Computed values

Q: What does LAK on r2SCAN geometries give for an O atom (bonded to 3 In; 3.91 Å from the defect) at an O vacancy holding one H (charge -1; as H on metal; the missing O was bonded to 3 In and 1 Ga; nearest metals In at 1.8 Å, Ga at 1.9 Å, In at 2.4 Å, In at 2.8 Å and In at 3.4 Å) in amorphous phase of In-Ga-Zn-O with 10:1:1 cation stoichiometry (remark: such values missed their lab check; a learned potential made the glass; it may ionize in a larger cell; metals trap two of the electrons, and in HSE06 such forms are almost never as stable as charge +1)?
A: The quadrupole coupling C_Q of ¹⁷O is 4.89 MHz.

Task: estimate the transition-state theory on r2SCAN+rVV10 result for the reaction Si-OH + CH3OH → Si-OCH3 + H2O of one molecule with one Si-OH bond in amorphous Si36O75H6 cell representing SiO2 with one OH per six silicon atoms (local environment of one typical 1.61 Å bond: 4 O around the attacked Si, 1 H and 1 Si on the leaving O, whose remaining bond makes 122° with that bond) (remark: not checked against measurements; the glass is a bond-switching model; may be several orders of magnitude too high; the highest of 2 saddles; no tunnelling or back reaction).
Answer: log10 of the rate constant in s⁻¹ (once the molecule is beside the bond, 25 °C) -8.5 and log10 of the rate per bond in s⁻¹ (in equilibrium with the gas at 1 bar, 25 °C) -15.9

Task: estimate the r2SCAN+rVV10 result for a near-interface Ga dangling bond backed by three N, Al2O3 on Al0.25Ga0.75N(0001) (0.9 Å into the Al0.25Ga0.75N from interface 1, the Ga face, (0001), of Al0.25Ga0.75N against Al2O3, total charge 0, reaction: Ga-H + NH3 → Ga-NH2 + H2) (remark: one path at one site in one model; an end point may not be fully relaxed; not checked against measurements).
Answer: forward barrier 0.75 eV, reverse barrier 0.74 eV and reaction energy (final less initial state) 0.01 eV

Task: estimate the hybrid DFT (HSE06) result for interstitial H near the interface of SiO2 on the polar faces of 4H-SiC (model 3) (2.3 Å into the 4H-SiC from interface 2, the C face, (000-1), of 4H-SiC against SiO2, bonded to 1 C at charge +1, bonded to 3 Si at charge -1) (remark: one site in one model; its depth differs with its charge; this method missed its lab check).
Answer: effective correlation energy U (charge 0) -1.27 eV

Task: estimate the DFT (r2SCAN) result for a nitrogen-on-selenium substitution adjacent to an oxygen-on-selenium substitution in 2H-WSe2 (2H polytype, at the measured lattice, charge -1, C3v symmetry, local vibrational mode: the 4th highest of 5, 2-fold degenerate).
Answer: share of the mode's kinetic energy (on the defect's O) 0.95

Task: estimate the DFT (r2SCAN) result for Al-doped Zn2SnO4 (P4122), 6.25% Al_Zn, 1.5×10²¹ cm⁻³ (periodic array of neutral dopants, site beside 6 O, at the undoped r2SCAN lattice, a competing form, moved to the site beside 4 O, site symmetry 2) (remark: not checked against measurements).
Answer: energy relative to the preferred form with site symmetry 2 0.45 eV, mean nearest-neighbor distance of Al 1.814 Å, shortest nearest-neighbor distance of Al 1.801 Å, longest nearest-neighbor distance of Al 1.827 Å and displacement of Al from the lattice site 0.02 Å

Task: estimate the hybrid DFT (HSE06) result for NH2-containing Ge_3≡Ge dangling-bond site near the Al2O3/Ge(001) interface (distance from interface 2 0.5 Å, within Ge, underside (001) face adjoining Al2O3) (remark: one site in one model; its depth differs with its charge).
Answer: net spin moment (charge state 0) 0.00 μB

Task: estimate the DFT (r2SCAN) result for GaSb (F-43m) with Be on 1.56% of the Ga sites (2.7×10²⁰ cm⁻³) (periodic array of neutral dopants, at the undoped r2SCAN+rVV10 lattice, no spin-orbit coupling) (remark: not checked against measurements).
Answer: band velocity relative to the undoped band's (corrected for the array's band folding, at the Fermi surface) 0.99, spectral weight kept by the unfolded band (at the Fermi surface) 99 %, share of the band on Be (at the Fermi surface) 0.3 % and share of the band on the replaced atom before doping (at the Fermi surface) 0.4 %

Task: estimate the RPBE on r2SCAN geometries result for substitutional Re on the Ni site in amorphous Ni50Zr50 (averaged over sites) (remark: not checked against measurements; a learned potential made the glass; only 1 site gave a value; sites were chosen for an easy hop of the host's atom).
Answer: binding energy to a neighbouring Ni vacancy (positive if they attract) -0.18 eV and barrier to hop into a neighbouring Ni vacancy 0.71 eV

Q: What does HSE06 on r2SCAN geometries give for a Ga atom (bonded to 4 O; 3.11 Å from the defect) at interstitial H (charge -1; as a hydroxyl; nearest metals Ga at 2.3 Å, Zn at 2.4 Å, Ga at 2.6 Å, Ga at 3.1 Å and Zn at 3.2 Å) in Ga-Zn-O in the amorphous phase (Ga:Zn at. ratio 5:1) (remark: such values missed their lab check; a learned potential made the glass; metals trap two of the electrons)?
A: The quadrupole coupling C_Q of ⁷¹Ga is 13.1 MHz.

Q: What does harmonic transition-state theory on r2SCAN+rVV10//rev-vdW-DF2 give for the reaction Co(CH3C(O)CC(CH3)O)* → Co* + CH3C(O)CC(CH3)O* on Co/Si-terminated CoSi2(110) (remark: the same calculation in rev-vdW-DF2 missed its lab check on barriers; the barrier may be too low, as DFT didn't follow the whole path)?
A: The log10 of the forward rate constant in s⁻¹ (200 °C) is 8.7, the log10 of the forward rate constant in s⁻¹ (300 °C) is 9.4 and the log10 of the forward rate constant in s⁻¹ (400 °C) is 9.9.

Q: What does r2SCAN with semicore states give for an O atom (bonded to 1 Ga and 2 Zn at 1.83 to 1.98 Å) in amorphous phase of In-Ga-Zn-O with 2:3:1 cation stoichiometry (melt-quench model no. 8, without defects) (remark: such values missed their lab check; a learned potential made the glass)?
A: The quadrupole coupling C_Q of ¹⁷O is 3.66 MHz.

Task: estimate the result of a mean-field microkinetic model on RPBE//rev-vdW-DF2 (worse than guessing on published processes) for thermal ALD of Ru on Ru(0001) from Ru(hfac)2(CO)2, then CH3OH (doses: 10 Pa for 2 s then 100 Pa for 10 s, with 5 s purges, hfac: hexafluoroacetylacetonate) (remark: this model missed its lab check; the model has no sink for the precursor's carbon, so any that stays limits growth; no growth of Ru; that may be false, as this functional puts deposition too far uphill).
Answer: net Ru growth per cycle (100 °C) 0.00 atoms/nm², net Ru growth per cycle (200 °C) 0.00 atoms/nm², net Ru growth per cycle (300 °C) 0.00 atoms/nm² and net Ru growth per cycle (400 °C) 0.00 atoms/nm²

Q: What does DFT (PBEsol) give for polar orthorhombic ZrO2 (space group 29) with cation-site Tm at 6.25% and compensating O vacancies on 1.56% of the O sublattice (no applied stress, one SQS realization with cell contents Zr30Tm2O63)?
A: The mean static permittivity (at fixed strain) is 26.3, the static permittivity along the long axis a (at fixed strain) is 22.3, the static permittivity along b (at fixed strain) is 28.1 and the static permittivity along the polar axis c (at fixed strain) is 28.6.

Q: What does B3LYP-D4/C-PCM give for the aqueous cleavage of the Si-Ge bond of SiH2-Ge on an edge of a ten-atom cage cut from silicon and capped with H, as on a (100) face, with Si elsewhere (a cluster model of SiGe) by OH⁻ (1 M etchant, +3 explicit H2O, direct reaction, no adduct formed) (remark: this method missed its lab check; ωB97M-V's barriers for Ge and SiGe are far above those from measured etch rates)?
A: The Gibbs energy rise at 25 °C (between the two points that set ωB97M-V's barrier) is 63.6 kJ/mol.

Q: What does r2SCAN+rVV10 on rev-vdW-DF2 geometries give for an ordered monolayer of the phosphonic acid C12H27O3P (R-PO(OH)2 → RPO3H* + ½ H2, R = dodecyl) on clean Cu(110) single-crystal surface (surface density 4.46 molecules per nm², 2 in each cell) (remark: this kind of calculation missed its lab check; such changes were mostly too negative; a thicker slab binds a little more weakly)?
A: The change in work function on coating is -0.45 eV.

Task: estimate the r2SCAN on r2SCAN+rVV10 geometries result for a Pca2_1 HfO2 (101) slab in vacuum (4 cation layers) (c as the polar axis, uptake of 3 H2O per surface plus transfer of 1 H⁺ from the positive to the negative surface, cell area 36 Å²) (remark: not checked against measurements; the bare film is only metastable).
Answer: energy change from the bare film (per cell, taking up H2O, negative if favorable) -9.520 eV

Q: What does HSE06 on r2SCAN+rVV10 geometries give for polar orthorhombic (Pca21) Hf0.25Zr0.75O2 with Ga on 6.25% of the cation sites and compensating vacancies on 1.56% of the O sites (stress-free, one quasi-random Zr23Hf7Ga2O63 cell, uniform polarization reversal with the polar and spacer layers swapping roles)?
A: The calculated band gap (at the transition state) is 5.24 eV.

Task: estimate the hybrid DFT (HSE06) result for a scandium-on-aluminum substitution in tetragonal ordered Ga0.5Al0.5Sb (space group P-4m2, tetragonal) (chemically ordered alloy).
Answer: only stable charge 0.00 e

Q: What does r2SCAN+rVV10//rev-vdW-DF2 give for the reaction Al(MeCp)(CH3)2* → Al(CH3)2* + (MeCp)* on Al-terminated D023-ZrAl3(110) (remark: the same calculation in rev-vdW-DF2 missed its lab check; no saddle, as the path falls straight to the products)?
A: The energy of the proposed path's top above the adsorbed reactant is 0.15 eV and the energy of the proposed path's top relative to the gas-phase reactant is -1.53 eV.

Task: estimate the DFT (r2SCAN) result for Mn interstitial in a-Si2N2O (charge q = 0, average of all cells) (remark: not checked against measurements; a learned potential made the glass; charge or spin leaves the guest in some cells; an electronic state is unsure; the guest binds to a flaw of the glass in some cells; the glass settles at the lowest site, which raises the barrier).
Answer: barrier to migrate 10 Å from its lowest site 3.05 eV

Task: estimate the DFT (r2SCAN) result for solute Rh atoms in cubic W (space group Pm-3n, cubic) (remark: this method missed its lab check on differences between solutes).
Answer: equilibrium activation energy of diffusion by vacancies, from its most stable site 6.85 eV

Task: estimate the rev-vdW-DF2 result for HI on NiSi2(111) with Si termination and an I precoverage of 6.9 per nm² (1.15 nm² of surface per periodic cell) (remark: this method missed its lab check on clean surfaces; an adsorbed state may be short-lived).
Answer: adsorption energy (negative if bound) -0.32 eV

Q: What does hybrid DFT (HSE06) give for N on O's site in Si2N2O (space group Cmc21) (net spin 1 μB at charge 0 and 0 μB at charge -1) (remark: from an extrapolated curve; such barriers missed their lab check, and real ones can be far lower)?
A: The classical capture barrier from the configuration-coordinate curves (hole capture at charge -1) is 0.30 eV.

Task: estimate the PBE0-D3(BJ) on r2SCAN+rVV10 geometries result for the reaction S-S + HBr → S-Br + H-S of one molecule with one S-S bond in amorphous phase of GeS2 (one 2.06 Å bond taken as representative, with the attacked S bonded to 1 S and 1 Ge and the leaving S bonded to 1 S and 1 Ge at an angle of 102° to the bond) (remark: a learned potential made the glass; the highest of 2 saddles; a higher saddle may lie on the way).
Answer: calculated gap of the cell at Γ (at the transition state) 2.31 eV

Q: What does PBEsol on HSE06 geometries give for a substitutional aluminum dopant adjacent to a substitutional beryllium dopant in diamond (C) (charge 0, spin 1/2, about Cs symmetry, nucleus: C with 3 C at 1.50 to 1.53 Å and 1 Al at 1.87 Å, 2.78 Å from the atom with the most spin, mean of 2 alike)?
A: The isotropic ¹³C hyperfine coupling a is 13.7 MHz, the axial ¹³C hyperfine coupling b (A∥ = a + 2b) is 8.19 MHz and the net spin on the atom (in its Voronoi cell) is 0.069 electrons.

Task: estimate the ωB97M-V//ωB97X-D3(BJ) result for the gas-phase ligand exchange Hf(N(CH3)2)3Cp + AlH3 → HfH(N(CH3)2)2Cp + AlH2(N(CH3)2) (remark: not checked against measurements).
Answer: reaction enthalpy at 298 K -13.4 kJ/mol, Gibbs energy of reaction at 100 °C and 1 bar -20.0 kJ/mol, Gibbs energy of reaction at 200 °C and 1 bar -22.6 kJ/mol, Gibbs energy of reaction at 300 °C and 1 bar -25.4 kJ/mol and Gibbs energy of reaction at 400 °C and 1 bar -28.2 kJ/mol

Task: estimate the DFT (LDA) result for monolayer ZrSSe on monolayer ZrSe2, S-Zr-Se from the bottom, in the stacking halfway between AbC AcB and AbC BaC (site order bottom to top, uppercase = anion, coherently strained layers) (remark: not checked against measurements; rough, as the gap is nearly or fully closed).
Answer: energy relative to AbC AcB stacking 10.48 meV per unit cell, interlayer spacing between the facing atomic planes 2.976 Å and electrostatic potential step (vacuum above minus below) -75.8 mV

Q: What does r2SCAN molecular dynamics give for the recoil ejection of Ga from the surface of bare GaSb(110) (kick along the outward normal to the Ga atom, which has 3 Ga-Sb bonds to the surface and lies 0.77 Å below the highest atom, 1.58 nm² cell at 0 K, one trajectory after a recoil of 5.505 eV)?
A: The gain in potential energy (at 14.65 fs) is 0.60 eV, the gain in potential energy (at 27.32 fs) is 1.38 eV, the gain in potential energy (at 44.29 fs) is 2.04 eV, the gain in potential energy (at 62.57 fs) is 2.27 eV, the gain in potential energy (at 78.45 fs) is 2.53 eV and the gain in potential energy (at 98.88 fs) is 2.99 eV.

Q: What does HSE06 on r2SCAN geometries give for the recoil ejection of SiBr from the surface of initially bare Si(100), with buckled dimers (p(2×2)), then modified (added Br: 3.4 per nm²) (kick along the outward normal to the group SiBr as a whole, which has 3 Si-Si bonds to the surface and whose Si lies 2.08 Å below the highest atom, 1.18 nm² cell at 0 K) (remark: the same calculation in r2SCAN missed its lab check on differences between elements' cohesive energies)?
A: The frozen-atom removal energy (to take neutral SiBr far away with every atom frozen) is 6.20 eV.

Q: What does DFT (r2SCAN) give for Al on La's site next to interstitial H in hexagonal La2O3 (space group P-3m1) (charge +1, C1 but nearly Cs symmetry)?
A: The bond length H-O (at the defect) is 0.973 Å, the distance H···O (to the nearest acceptor that the defect's H faces) is 2.209 Å, the mean distance from Al to 4 O neighbours (for the defect's Al) is 1.794 Å and the net spin moment is 0 μB.

Task: estimate the optB88-vdW on rev-vdW-DF2 geometries result for an ordered monolayer of the phosphonic acid C6H2F5O3P (R-PO(OH)2 → RPO3H* + ½ H2, R = pentafluorophenyl) on clean Ir(111) single-crystal surface (surface density 3.14 molecules per nm², 2 in each cell) (remark: not checked against measurements; noisy by about 0.05 eV).
Answer: work function of the uncoated surface 5.77 eV